gas-phase ion-pair formation e⁻ + AlCl(NEt2) → AlCl⁻ + NEt2⁺ (rearranged) + e⁻ / r²SCAN-D4//ωB97X-D3(BJ) (remark: not checked against measurements) / thermochemical onset at 0 K: 6.92 eV
gas-phase electron-impact dissociative ionization e + SnOF → SnF⁺ + O + 2e / CCSD(T)//ωB97X-D3(BJ) (remark: not checked against measurements) / thermochemical onset at 0 K: 10.64 eV
gas-phase ion-pair formation e⁻ + SiCl(OMe)2 → SiCl(OMe)⁻ + OCH3⁺ (rearranged) + e⁻ / B2GP-PLYP-D3(BJ)//ωB97X-D3(BJ) (remark: not checked against measurements) / thermochemical onset at 0 K: 9.69 eV
electron-impact fragmentation of InH(OH) gas into the positive ion InH⁺ and the negative ion OH⁻ / B2GP-PLYP-D3(BJ)//ωB97X-D3(BJ) (remark: not checked against measurements) / thermochemical onset at 0 K: 8.61 eV
dissociative attachment of a free electron to GaH(PH3) (gas phase, products Ga(PH3)⁻ and H) / CCSD(T)//ωB97X-D3(BJ) (remark: not checked against measurements) / thermochemical onset at 0 K: 2.50 eV
the gas-phase dissociative ionization e⁻ + InF3(thf) → InF2(thf)⁺ + F + 2 e⁻, thf: tetrahydrofuran / r²SCAN-D4//ωB97X-D3(BJ) (remark: not checked against measurements) / thermochemical onset at 0 K: 11.96 eV
the gas-phase dissociative electron attachment e⁻ + AuF2 → AuF⁻ + F / CCSD(T)//ωB97X-D3(BJ) (remark: not checked against measurements; includes a large, rough spin-orbit shift) / thermochemical onset at 0 K: 0.65 eV
gas-phase dissociative electron attachment e⁻ + Se(SiMe3)2 → Se(SiMe3)⁻ + SiMe3 / CCSD(T)//ωB97X-D3(BJ) (remark: not checked against measurements) / thermochemical onset at 0 K: 1.08 eV
the gas-phase dissociative electron attachment e⁻ + CuCp(C2H4) → Cu(C2H4)⁻ (as loosely held pieces) + Cp / r²SCAN-D4//ωB97X-D3(BJ) (remark: not checked against measurements) / thermochemical onset at 0 K: 3.09 eV
gas-phase electron-impact dissociative ionization e + SeBr(NH2) → Se(NH2)⁺ + Br + 2e / PBE0-D3(BJ)//ωB97X-D3(BJ) (remark: not checked against measurements) / thermochemical onset at 0 K: 10.75 eV
gas-phase dissociative ionization e⁻ + SiCl3(StBu) → SiCl3 + StBu⁺ (rearranged) + 2 e⁻ / r²SCAN-D4//ωB97X-D3(BJ) (remark: not checked against measurements) / thermochemical onset at 0 K: 9.76 eV
the gas-phase dissociative ionization e⁻ + YOF → YF + O⁺ + 2 e⁻ / B2GP-PLYP-D3(BJ)//ωB97X-D3(BJ) (remark: not checked against measurements) / thermochemical onset at 0 K: 19.79 eV